Computed values

formula & symmetry & theory & remark & result & lab value \\
\hline
ZnW2O6 & Cc & r2SCAN+U & - & hole effective mass at 26° from the a axis 5.1 mₑ; hole eff. mass (b direction) 5.4 mₑ; m* of holes at 26° from the normal to (001) 7.2 mₑ & - \\
double perovskite La2MgIrO6 & - & r2SCAN & - & ΔE_hull 0.0 meV/atom; atomisation energy per atom 6.15 eV/atom; density ρ 7.88 g/cm³; SOC-corrected formation energy -2.790 eV/atom; cohesive energy including spin-orbit coupling 6.07 eV/atom & - \\
GdPdTl & P-62m & r2SCAN & - & spectral width of the indefinite-permittivity range 0.00 eV; mean imaginary part of the interband dielectric function from 800 to 2500 nm 30 & - \\
CeCl3·7H2O & P-1 & r2SCAN+rVV10 & - & saturation magnetization 0.045 T & - \\
TaCoRuGa & F-43m & r2SCAN & - & mean Bader charge on tantalum atoms 1.26 e; mean Bader charge on cobalt atoms -0.31 e; mean Bader charge on ruthenium atoms -1.16 e; mean Bader charge on gallium atoms 0.22 e & - \\
La8PdAg2 & C2/m & r2SCAN & metallic, and in good metals electrons carry most of the heat & ratio of bulk to shear moduli (K/G) 2.71; longitudinal sound velocity 2.85 km s⁻¹; transverse sound velocity 1.42 km s⁻¹; mean sound velocity vm 1.59 km s⁻¹; θD 150 K; minimum lattice thermal conductivity 0.32 W/m·K & - \\
Ca2ScAlSe5 & Cmc21 & r2SCAN shifted to the HSE06 gap & - & index of refraction for a-polarized light (589 nm) 2.68; refractive index at 589 nm for light polarized along b 2.63; refractive index at 589 nm for light polarized along c 2.65 & - \\
LiLaPdGe2 & I-4m2 & r2SCAN & - & optical dielectric constant (real part, 633 nm) 0.85; ε2 at 633 nm 13 & - \\
Sc10Sn4N3 & I4/mmm & r2SCAN & - & interband part of Im ε(ω) at a photon energy of 0.5 eV 28; interband part of Im ε(ω) at a photon energy of 0.75 eV 15; interband part of Im ε(ω) at a photon energy of 1 eV 20; interband part of Im ε(ω) at a photon energy of 1.25 eV 24; interband part of Im ε(ω) at a photon energy of 1.5 eV 18; interband part of Im ε(ω) at a photon energy of 2 eV 13 & - \\
Cu2SnSiAs4 & I-4 & r2SCAN & - & first-neighbor distance r(Cu–As) 2.35 Å; first-neighbor distance r(Si–As) 2.38 Å; first-neighbor distance r(Sn–As) 2.63 Å & - \\
CoPt5 & C2/m & r2SCAN & - & plasma energy 5.88 eV; vF,rms 4.33 ×10⁵ m/s; ρλ 7.26 ×10⁻¹⁶ Ω m²; lowest plasma frequency ωp 4.72 eV; ħω_p (max) 7.01 eV; ρλ along the most favorable axis 5.25 ×10⁻¹⁶ Ω m² & - \\
K3Tl3CaBr8 & R-3m & r2SCAN+rVV10 & - & first-neighbor distance r(Ca–Br) 2.91 Å; first-neighbor distance r(K–Br) 3.24 Å; first-neighbor distance r(Tl–Br) 3.30 Å & - \\
CoO2H & R-3m & r2SCAN+U & - & principal component of the electric field gradient at the cobalt site -0.085 ×10²¹ V/m²; Co quadrupolar asymmetry parameter ηQ 0.00; abs(CQ) for Co 0.860 MHz; highest pure quadrupole resonance frequency of cobalt 0.184 MHz; principal component of the electric field gradient at the oxygen site 1.11 ×10²¹ V/m²; O quadrupolar asymmetry parameter ηQ 0.00 & - \\
PrPdP & P63/mmc & r2SCAN & metallic, and in good metals electrons carry most of the heat & ratio of bulk to shear moduli (K/G) 2.23; longitudinal sound velocity 4.95 km s⁻¹; transverse sound velocity 2.62 km s⁻¹; mean sound velocity vm 2.93 km s⁻¹; θD 318 K; minimum lattice thermal conductivity 0.75 W/m·K & - \\
AgC2N2H4S & P-1 & r2SCAN+rVV10 shifted to the HSE06 gap & - & refractive index n (λ → ∞) 1.91; electronic contribution to the dielectric constant 3.65; refractive index n (λ = 589 nm) 1.96; birefringence in the long-wavelength limit 0.368; double refraction for 589 nm light 0.412; Abbe number Vd 25 & - \\
Sr4(CN2)N2 & Pnma & r2SCAN & - & elastic shear modulus 20.8 GPa; modulus of elasticity 54.9 GPa; lateral contraction ratio ν 0.32; density ρ 4.12 g/cm³; bulk modulus 46.1 GPa; universal anisotropy 1.1 & - \\
Y3Mg3PdCuAl & P-6 & r2SCAN & - & formation energy per atom -0.42 eV/atom & - \\
CaIn2F8 & C2/m & r2SCAN shifted to the HSE06 gap & - & n (λ = 589 nm, E at 30° to c) 1.55; refractive index at 589 nm for light polarized at 18° to a 1.57; refractive index at 589 nm for light polarized along b 1.58 & - \\
CsZrSe2F & P21/m & r2SCAN+SOC & - & energy separation of the spin-split valence bands 0.00 meV; spin-splitting parameter α of the valence band 0.00 eV Å; spin-splitting energy ΔE (CB) 0.00 meV; k-linear conduction-band spin-splitting coefficient 0.00 eV Å & - \\
Ag3BS3 & C2/c & r2SCAN & - & electron effective mass 0.39 mₑ & - \\
α-Mg2C3 & - & r2SCAN & - & hydrostatic pressure coefficient of the energy gap -8.1 meV/GPa; calculated band gap volume deformation potential 0.76 eV; calculated volume deformation potential of the minimum direct band gap -0.07 eV; bulk modulus 94.4 GPa & Mg2C3 (β, monoclinic, C2/m): bulk modulus 103 GPa \\
Y6CoSe5 & C2/m & r2SCAN & - & V/N 24.3 A^3/atom & - \\
BiSbTeO6 & P-31c & HSE06 & - & calculated direct gap Eg^dir 2.30 eV; calculated SOC-corrected band gap 1.88 eV; calculated lowest direct bandgap including spin-orbit interaction 2.07 eV & - \\
Y2Au4Ga5 & Fmmm & r2SCAN & - & number of 4p electrons per gallium atom in filled states 2.3; band center ε_4p − EF of occupied Ga states -4.12 eV & - \\